First-principles data

gas-phase reaction InMe2Cl → InMeCl + Me by a collision-limit estimate on PBE0-D3(BJ) (remark: not checked against measurements) → log10 of an upper bound on the high-pressure rate constant in s⁻¹ at 200 °C -9.6, log10 of an upper bound on the high-pressure rate constant in s⁻¹ at 300 °C -4.7, log10 of an upper bound on the high-pressure rate constant in s⁻¹ at 400 °C -1.3
gas-phase reaction ZnI2 → ZnI + I by a collision-limit estimate on ωB97M-V//PBE0-D3(BJ) (remark: not checked against measurements) → log10 of an upper bound on the high-pressure rate constant in s⁻¹ at 200 °C -16.1, log10 of an upper bound on the high-pressure rate constant in s⁻¹ at 300 °C -10.3, log10 of an upper bound on the high-pressure rate constant in s⁻¹ at 400 °C -6.3
gas-phase reaction Sc(NiPr2)3 → Sc(NiPr2)2 + NiPr2 by a collision-limit estimate on ωB97M-V//PBE0-D3(BJ) (remark: not checked against measurements) → log10 of an upper bound on the high-pressure rate constant in s⁻¹ at 200 °C -20.2, log10 of an upper bound on the high-pressure rate constant in s⁻¹ at 300 °C -12.9, log10 of an upper bound on the high-pressure rate constant in s⁻¹ at 400 °C -7.8
gas-phase reaction ReBr6 → ReBr5 + Br by a collision-limit estimate on r2SCAN-D4//PBE0-D3(BJ) (remark: not checked against measurements; spin-orbit coupling is treated only roughly) → log10 of an upper bound on the high-pressure rate constant in s⁻¹ at 200 °C 6.1, log10 of an upper bound on the high-pressure rate constant in s⁻¹ at 300 °C 7.9, log10 of an upper bound on the high-pressure rate constant in s⁻¹ at 400 °C 9.3
the gas-phase reaction Nb(NtBu)(NMe2)3 → Nb(NtBu)(NMe2)2 + NMe2 by a collision-limit estimate on ωB97M-V//PBE0-D3(BJ) (remark: not checked against measurements) → log10 of an upper bound on the high-pressure rate constant in s⁻¹ at 200 °C -17.4, log10 of an upper bound on the high-pressure rate constant in s⁻¹ at 300 °C -10.8, log10 of an upper bound on the high-pressure rate constant in s⁻¹ at 400 °C -6.1
the gas-phase reaction SiCp(NMe2)3 → SiCp(NMe2)2 + NMe2 by a collision-limit estimate on ωB97M(2)//PBE0-D3(BJ) (remark: not checked against measurements) → log10 of an upper bound on the high-pressure rate constant in s⁻¹ at 200 °C -24.3, log10 of an upper bound on the high-pressure rate constant in s⁻¹ at 300 °C -16.4, log10 of an upper bound on the high-pressure rate constant in s⁻¹ at 400 °C -10.9
gas-phase reaction ZnCl2(OMe2) → ZnCl2 + Me2O by a collision-limit estimate on CCSD(T)//PBE0-D3(BJ) (remark: not checked against measurements) → log10 of an upper bound on the high-pressure rate constant in s⁻¹ at 200 °C 8.2, log10 of an upper bound on the high-pressure rate constant in s⁻¹ at 300 °C 9.7, log10 of an upper bound on the high-pressure rate constant in s⁻¹ at 400 °C 10.8
gas-phase reaction ScBr3 → ScBr2 + Br by a collision-limit estimate on r2SCAN-D4//PBE0-D3(BJ) (remark: not checked against measurements) → log10 of an upper bound on the high-pressure rate constant in s⁻¹ at 200 °C -31.0, log10 of an upper bound on the high-pressure rate constant in s⁻¹ at 300 °C -22.6, log10 of an upper bound on the high-pressure rate constant in s⁻¹ at 400 °C -16.7
gas-phase reaction Hf(MeCp)(NH2)3 → Hf(MeCp)(NH2)2 + NH2 by a collision-limit estimate on ωB97M(2)//PBE0-D3(BJ) (remark: not checked against measurements) → log10 of an upper bound on the high-pressure rate constant in s⁻¹ at 200 °C -28.4, log10 of an upper bound on the high-pressure rate constant in s⁻¹ at 300 °C -20.3, log10 of an upper bound on the high-pressure rate constant in s⁻¹ at 400 °C -14.6
the gas-phase reaction TeH(iPr) → TeH + iPr by a collision-limit estimate on ωB97M(2)//PBE0-D3(BJ) (remark: not checked against measurements; spin-orbit coupling is treated only roughly) → log10 of an upper bound on the high-pressure rate constant in s⁻¹ at 200 °C -5.5, log10 of an upper bound on the high-pressure rate constant in s⁻¹ at 300 °C -1.4, log10 of an upper bound on the high-pressure rate constant in s⁻¹ at 400 °C 1.4
gas-phase reaction [AlCl2(NMe2)]2 → 2 AlCl2(NMe2) by a collision-limit estimate on CCSD(T)//PBE0-D3(BJ) (remark: not checked against measurements) → log10 of an upper bound on the high-pressure rate constant in s⁻¹ at 200 °C -9.8, log10 of an upper bound on the high-pressure rate constant in s⁻¹ at 300 °C -4.5, log10 of an upper bound on the high-pressure rate constant in s⁻¹ at 400 °C -0.9
gas-phase reaction Rh(iPr-amd)(C2H4)2 → Rh(iPr-amd)(C2H4) + C2H4, iPr-amd: N,N'-diisopropylacetamidinato by a collision-limit estimate on ωB97M-V//PBE0-D3(BJ) (remark: not checked against measurements) → log10 of an upper bound on the high-pressure rate constant in s⁻¹ at 200 °C 4.2, log10 of an upper bound on the high-pressure rate constant in s⁻¹ at 300 °C 6.8, log10 of an upper bound on the high-pressure rate constant in s⁻¹ at 400 °C 8.6
gas-phase reaction Pd(dmamp)2 → Pd(dmamp) + dmamp, dmamp: 1-dimethylamino-2-methyl-2-propoxo by a collision-limit estimate on r2SCAN-D4//PBE0-D3(BJ) (remark: not checked against measurements) → log10 of an upper bound on the high-pressure rate constant in s⁻¹ at 200 °C -20.4, log10 of an upper bound on the high-pressure rate constant in s⁻¹ at 300 °C -12.8, log10 of an upper bound on the high-pressure rate constant in s⁻¹ at 400 °C -7.5
gas-phase reaction GeH3F → GeH2F + H by a collision-limit estimate on ωB97M(2)//PBE0-D3(BJ) (remark: not checked against measurements) → log10 of an upper bound on the high-pressure rate constant in s⁻¹ at 200 °C -22.0, log10 of an upper bound on the high-pressure rate constant in s⁻¹ at 300 °C -15.1, log10 of an upper bound on the high-pressure rate constant in s⁻¹ at 400 °C -10.3
the gas-phase reaction SnH2I2 → SnH2I + I by a collision-limit estimate on CCSD(T)//PBE0-D3(BJ) (remark: not checked against measurements) → log10 of an upper bound on the high-pressure rate constant in s⁻¹ at 200 °C -11.6, log10 of an upper bound on the high-pressure rate constant in s⁻¹ at 300 °C -6.7, log10 of an upper bound on the high-pressure rate constant in s⁻¹ at 400 °C -3.2
gas-phase reaction [Zr(SH)4]2 → 2 Zr(SH)4 by a collision-limit estimate on PBE0-D3(BJ) (remark: not checked against measurements) → log10 of an upper bound on the high-pressure rate constant in s⁻¹ at 200 °C 4.4, log10 of an upper bound on the high-pressure rate constant in s⁻¹ at 300 °C 7.2, log10 of an upper bound on the high-pressure rate constant in s⁻¹ at 400 °C 9.1
gas-phase reaction Ru(iPr-fmd)2 → Ru(iPr-fmd) + iPr-fmd, iPr-fmd: N,N'-diisopropylformamidinato by a collision-limit estimate on ωB97M(2)//PBE0-D3(BJ) (remark: not checked against measurements; a ground state's spin is unsure) → log10 of an upper bound on the high-pressure rate constant in s⁻¹ at 200 °C -28.0, log10 of an upper bound on the high-pressure rate constant in s⁻¹ at 300 °C -19.3, log10 of an upper bound on the high-pressure rate constant in s⁻¹ at 400 °C -13.1
gas-phase reaction InMe2(NHEt) → InMe2 + NHEt by a collision-limit estimate on ωB97M-V//PBE0-D3(BJ) (remark: not checked against measurements) → log10 of an upper bound on the high-pressure rate constant in s⁻¹ at 200 °C -13.0, log10 of an upper bound on the high-pressure rate constant in s⁻¹ at 300 °C -7.3, log10 of an upper bound on the high-pressure rate constant in s⁻¹ at 400 °C -3.4
gas-phase reaction GeMe3(SH) → GeMe3 + SH by a collision-limit estimate on ωB97M-V//PBE0-D3(BJ) (remark: not checked against measurements) → log10 of an upper bound on the high-pressure rate constant in s⁻¹ at 200 °C -21.0, log10 of an upper bound on the high-pressure rate constant in s⁻¹ at 300 °C -14.3, log10 of an upper bound on the high-pressure rate constant in s⁻¹ at 400 °C -9.6
gas-phase reaction [AlH2Et]2 → 2 AlH2Et by a collision-limit estimate on ωB97M(2)//PBE0-D3(BJ) (remark: not checked against measurements) → log10 of an upper bound on the high-pressure rate constant in s⁻¹ at 200 °C 3.8, log10 of an upper bound on the high-pressure rate constant in s⁻¹ at 300 °C 6.6, log10 of an upper bound on the high-pressure rate constant in s⁻¹ at 400 °C 8.6
gas-phase reaction LaCl2I → LaCl2 + I by a collision-limit estimate on r2SCAN-D4//PBE0-D3(BJ) (remark: not checked against measurements) → log10 of an upper bound on the high-pressure rate constant in s⁻¹ at 200 °C -25.3, log10 of an upper bound on the high-pressure rate constant in s⁻¹ at 300 °C -18.0, log10 of an upper bound on the high-pressure rate constant in s⁻¹ at 400 °C -13.0
gas-phase reaction TaF5(NH2Me) → TaF5 + MeNH2 by a collision-limit estimate on ωB97M(2)//PBE0-D3(BJ) (remark: not checked against measurements) → log10 of an upper bound on the high-pressure rate constant in s⁻¹ at 200 °C 1.7, log10 of an upper bound on the high-pressure rate constant in s⁻¹ at 300 °C 4.5, log10 of an upper bound on the high-pressure rate constant in s⁻¹ at 400 °C 6.5
gas-phase reaction BMe(OH)2 → BMe(OH) + OH by a collision-limit estimate on ωB97M(2)//PBE0-D3(BJ) (remark: not checked against measurements) → log10 of an upper bound on the high-pressure rate constant in s⁻¹ at 200 °C -49.7, log10 of an upper bound on the high-pressure rate constant in s⁻¹ at 300 °C -37.8, log10 of an upper bound on the high-pressure rate constant in s⁻¹ at 400 °C -29.5
gas-phase reaction Mn(nacnac)2 → Mn(nacnac) + nacnac, nacnac: N,N'-dimethyl-2,4-pentanediiminato by a collision-limit estimate on PBE0-D3(BJ) (remark: not checked against measurements) → log10 of an upper bound on the high-pressure rate constant in s⁻¹ at 200 °C -23.1, log10 of an upper bound on the high-pressure rate constant in s⁻¹ at 300 °C -15.4, log10 of an upper bound on the high-pressure rate constant in s⁻¹ at 400 °C -10.0